formula; functional; remark; TS Ta···C distance (bond cleavage) [Å]; imaginary frequency of the transition state (magnitude, rigid slab) [cm-1]; Bader charge on the adsorbate in the transition state (net) [e]; zero-point energy correction to the forward activation energy [eV]
the reaction Ta(CH3)2Cl2* → Ta(CH3)Cl2* + CH3* on N-terminated ε-TaN(10-11); rev-vdW-DF2; an earlier saddle may be higher; 3.09; 78; -0.51; -0.08